DFT results

Task: estimate the revTPSS result for orthorhombic Pb3SSe2 in Immm (remark: doubtful: it includes the strain energy of another functional's geometry).
Answer: energy of formation -0.6 eV/atom

Q: What does SevenNet-l3i5 (machine-learned potential) give for tetragonal NiRu in P4/mmm?
A: The energy of formation is 0.2 eV/atom.

Q: What does PBE+D3(BJ) give for monoclinic ordered Sb2Se1.5S1.5 in P2/m?
A: The energy of formation is -0.3 eV/atom.

Task: estimate the PBE+D3(BJ) result for triclinic As4Sb4Se5STe6 in P-1.
Answer: energy of formation -0.1 eV/atom

Task: estimate the DFT-r2SCAN result for cubic ZrB12 in Fm-3m (remark: doubtful: it includes the strain energy of another functional's geometry).
Answer: energy of formation -0.2 eV/atom

Task: estimate the DFT-PBEsol result for tetragonal Sr4As2O in I4/mmm.
Answer: energy of formation -1.6 eV/atom

Q: What does PW91 give for rhombohedral ZnSiN2 in R3m (remark: doubtful: it includes the strain energy of another functional's geometry)?
A: The energy of formation is -0.7 eV/atom.

Task: estimate the PBE+D3(BJ) result for triclinic La8O4Se7S in P1 (remark: doubtful: it includes the strain energy of another functional's geometry).
Answer: energy of formation -2.7 eV/atom

Task: estimate the DFT-PBEsol result for cubic TiNbRu2 in Fm-3m.
Answer: energy of formation -0.5 eV/atom

Task: estimate the DFT-PBEsol result for rhombohedral Al3V3N8 in R3 (remark: doubtful).
Answer: energy of formation -0.8 eV/atom

Q: What does PET-OMat-S+D3(BJ) (machine-learned potential) give for CdZn4S5 in R3m?
A: The energy of formation is -0.8 eV/atom.

Q: What does SevenNet-l3i5+D3(BJ) (machine-learned potential) give for monoclinic In6Se5S in Cm?
A: The energy of formation is -0.5 eV/atom.

Task: estimate the PBEsol+D3(BJ) result for tetragonal KInTe2 in I4/mcm.
Answer: energy of formation -0.7 eV/atom

Q: What does DFT-PBEsol give for orthorhombic In2BAs3 in Imm2?
A: The energy of formation is 0.0 eV/atom.

Q: What does PET-OMat-S (machine-learned potential) give for LiCaZr2Pt12 in I4/mmm?
A: The energy of formation is -0.8 eV/atom.

Task: estimate the DFT-PBEsol result for trigonal NiCu2Al3 in P-3m1.
Answer: energy of formation -0.4 eV/atom

Task: estimate the PBE+D3(BJ) result for monoclinic BiSb3SeTe5 in Cm.
Answer: energy of formation -0.2 eV/atom

Task: estimate the DFT-PBE result for trigonal Hf2ZrC3 in P-3m1 (remark: doubtful: it includes the strain energy of another functional's geometry).
Answer: energy of formation -1.0 eV/atom

Q: What does DFT-r2SCAN give for θ-Al2O3?
A: The energy of formation is -3.3 eV/atom.
Experimentally, Al2O3 (phase not stated) has a formation enthalpy of -1676 kJ/mol, or -3.474 eV/atom (298.15 K).

Task: estimate the DFT-PBEsol result for rhombohedral ordered Ge0.1Si0.9 in R3m.
Answer: energy of formation 0.0 eV/atom

Q: What does revPBE give for Li3Ga2 in R-3m?
A: The energy of formation is -0.3 eV/atom.

Q: What does PET-OMat-S+D3(BJ) (machine-learned potential) give for a 2D sheet of rhombohedral Sb2SeTe2 in R3m (1-layer slab)?
A: The energy of formation is -0.1 eV/atom.

Q: What does DFT (LDA) give for chalcopyrite AgGaSe2 (remark: doubtful: it includes the strain energy of another functional's geometry)?
A: The energy of formation is -0.4 eV/atom.
In the lab, it shows a formation enthalpy of -239.4 kJ/mol (298 K, EMF).

Q: What does r2SCAN+rVV10 give for tetragonal HfZrSiGeO8 in I-4 (remark: doubtful: it includes the strain energy of another functional's geometry)?
A: The energy of formation is -3.2 eV/atom.

Q: What does DFT-PBE give for tetragonal ordered Sn0.875Si0.125 in I-42m?
A: The energy of formation is 0.1 eV/atom.

Q: What does DFT-PBE give for trigonal ordered Ge0.25Si0.75 in P3m1 (remark: doubtful: it includes the strain energy of another functional's geometry)?
A: The energy of formation is 0.0 eV/atom.

Q: What does PET-OMAD-S (machine-learned potential) give for orthorhombic ordered W0.5Mo0.5N in Imm2?
A: The energy of formation is -0.4 eV/atom.

Q: What does DFT-PBEsol give for orthorhombic NbW3 in Cmmm?
A: The energy of formation is 0.0 eV/atom.

Q: What does MACE-MPA-0+D3(BJ) (machine-learned potential) give for trigonal In8Te2Se3S3 in P3m1?
A: The energy of formation is -0.5 eV/atom.

Task: estimate the DFT-PBE result for BaSi2 in P4332.
Answer: energy of formation -0.4 eV/atom
Measurements on BaSi2 (Pnma) find a formation enthalpy of -36.6 kcal/mol, or -0.529 eV/atom (298 K).

Task: estimate the MACE-MPA-0 (machine-learned potential) result for monoclinic Mg5HgSTeSe4 in Cm.
Answer: energy of formation -1.0 eV/atom

Q: What does DFT (LDA) give for tetragonal CuSn3O4 in I4mm?
A: The energy of formation is -1.3 eV/atom.